r²SCAN+SOC predicts that a neutral missing Pt atom (next to 2 Ga, 8 Pt and 2 Y) in GaPt$_{6}$Y [P4/mmm, no. 123] (32-atom supercell) has a D(E) averaged from about 0.4 eV below to about 0.4 eV above E$_{F}$ of 0.560 states/eV per atom.
BEEF-vdW gives Pb at the Sb position (4-fold site) in BiAg$_{4}$Sr$_{2}$Sb$_{3}$ [P$\bar{4}$m2, no. 115] (1/12 substitution) a D(E) averaged from about 0.4 eV below to about 0.4 eV above E$_{F}$ of 0.256 states/eV per atom.
r²SCAN+D3(BJ) predicts that C substituting for S in 2H-TaS2 [P63/mmc] (1 in 16) has a D(E) averaged from about 0.4 eV below to about 0.4 eV above E$_{F}$ of 0.445 states/eV per atom.
r²SCAN+SOC gives Pd at the Cu position in SnCuTi$_{2}$ [P4/mmm, no. 123] (1/8 substitution) a D(E) averaged from about 0.4 eV below to about 0.4 eV above E$_{F}$ of 0.976 states/eV per atom.
SOGGA11 gives Fe at the Co position (next to 4 Co and 8 Pt) in Pd$_{2}$Pt$_{3}$Co$_{5}$ [P4/mmm, no. 123] (doped with 4% iron) a D(E) averaged from about 0.4 eV below to about 0.4 eV above E$_{F}$ of 1.277 states/eV per atom, a spin polarization P close to the Fermi level of -58.70 %, a total spin moment per cell of 55.07 μ_B and a maximum local spin moment of 2.865 μ_B.
r2SCAN predicts that Al at the Mg position in In$_{7}$Mg [Fm$\bar{3}$m, no. 225] (1/4 substitution) (remark: doubtful) has a D(E) averaged from about 0.4 eV below to about 0.4 eV above E$_{F}$ of 0.500 states/eV per atom.
r²SCAN+SOC gives a neutral missing Pd atom in Zn$_{5}$PdMg$_{2}$ [I4/mmm, no. 139] (32-atom supercell) a D(E) averaged from about 0.4 eV below to about 0.4 eV above E$_{F}$ of 0.301 states/eV per atom.
HSEsol predicts that a neutral La-on-Zn antisite defect in Ga$_{3}$ZnLa [P$\bar{1}$, no. 2] (30-atom supercell) has a D(E) averaged from about 0.4 eV below to about 0.4 eV above E$_{F}$ of 0.266 states/eV per atom.
r²SCAN+SOC gives a neutral Cu interstitial in Sn$_{4}$Cu$_{5}$Au [P1, no. 1] (30-atom supercell) a D(E) averaged from about 0.4 eV below to about 0.4 eV above E$_{F}$ of 0.304 states/eV per atom.
r²SCAN+SOC gives Sc at the Zr position in WC-type zirconium monotelluride (1/18 substitution) a D(E) averaged from about 0.4 eV below to about 0.4 eV above E$_{F}$ of 0.297 states/eV per atom.
r2SCAN gives Co$_{5}$TaTi$_{6}$ [Immm, no. 71] a D(E) averaged from about 0.4 eV below to about 0.4 eV above E$_{F}$ of 0.672 states/eV per atom, a spin polarization P close to the Fermi level of 30.31 % and a maximum local spin moment of 1.215 μ_B.
r2SCAN predicts that Ca2PtAu [Amm2] has a D(E) averaged from about 0.4 eV below to about 0.4 eV above E$_{F}$ of 0.362 states/eV per atom.